DFT results

Q: What does rVV10 give for CuF in I4/mmm?
A: The DOS near E_F (about ±0.2 eV) is 0.599 states/eV per atom, the mean Fermi speed is 1.867 10⁵ m/s, the spin polarization near the Fermi level is -45.12 % and the largest local magnetic moment (spin contribution) is 0.089 Bohr magnetons.

Q: What does SCAN+rVV10 give for HfSe2 in R-3m, #166?
A: The volume per atom is 25.7 Å³ per atom.

Task: estimate the PET-OMAD-S (machine-learned potential) result for ScTiN in P3m1, #156.
Answer: C44 55.50 GPa, Poisson's ratio (Hill) 0.248, speed of sound (longitudinal, polycrystalline) 7.305 km/s, shear sound speed (polycrystalline) 4.230 km/s and Debye characteristic temperature from elastic data 584.7 K

Task: estimate the LDA result for Y3Sc2InN6 in P2/m, #10 (remark: doubtful: it includes the strain energy of another functional's geometry).
Answer: enthalpy of mixing ΔH_mix from the P2/m end members Sc5InN6 and Y5InN6 55.30 meV atom⁻¹

Q: What does MS-B86bl give for wurtzite CdSe in P63mc, #186 (+1.5% uniaxial strain along [11-20])?
A: The strain energy per atom is 0.764 meV atom⁻¹ and the longitudinal stress in uniaxial tension (+) or compression (−) is 0.656 GPa.

Task: estimate the PBEsol result for Ba4BiSbO8 in Cmmm, #65.
Answer: lowest q = 0 optical phonon frequency ν_opt (minus sign if imaginary) -100.5 cm⁻¹, average electronic part of the relative permittivity 4.989 and directionally averaged long-wavelength refractive index 2.233

Q: What does PBEsol+D3(BJ) give for HgZnS2 in P3m1, #156?
A: The calculated min. direct gap is 0.169 eV.

Q: What does PET-OMAD-S (machine-learned potential) give for PbTe3 in P4/mmm?
A: The formation energy from the elements is -0.17 eV per atom.

Q: What does PET-OMat-S (machine-learned potential) give for Pb4CdSe2Te3 in R3m, #160 (remark: without LO-TO splitting)?
A: The highest-frequency Γ mode without LO–TO splitting is 135 cm⁻¹.

Q: What does G0W0+BSE give for MgZn3Se4 in P-4m2?
A: The refractive index at 589 nm including excitonic effects is 2.590.

Q: What does PET-MAD-S 1.6 (machine-learned potential) give for InGa5N3As3 in P3m1, #156?
A: The arithmetic mean of the Voigt and Reuss shear moduli is 41.19 GPa, the Young's modulus (Voigt–Reuss–Hill average) is 107.9 GPa, the C11 is 135.8 GPa, the C12 is 60.29 GPa, the C13 is 67.88 GPa and the C33 is 202.5 GPa.

Q: What does MACE-MPA-0 (machine-learned potential) give for ZrTi5O6 in P-62m, #189?
A: The Debye characteristic temperature from elastic data is 508.6 K.

Q: What does PET-OMAD-S (machine-learned potential) give for WMoAl2 in Pmmm, #47?
A: The lowest q = 0 optical phonon frequency ν_opt (minus sign if imaginary) is -81.60 cm⁻¹.

Task: estimate the LDA result for TaB in Cmcm (+3% shear strain between [100] and [010]).
Answer: DOS near E_F (about ±0.2 eV) 0.214 states/eV per atom and mean Fermi speed 6.475 10⁵ m/s

Task: estimate the HSE06 result for LuMoO4Br in P-1, #2 (+0.8% uniaxial strain along [001]).
Answer: unit cell dimension a 5.956 Å, lattice parameter b 6.559 Å, unit cell dimension c 6.998 Å, crystal density 5.641 g/cm³, mean nearest-neighbour distance 1.979 Å and shortest bond length from O to its first coordination sphere 1.737 Å

Task: estimate the SOGGA result for LaNiAl3 in I4mm, #107.
Answer: formation energy from the elements -0.52 eV per atom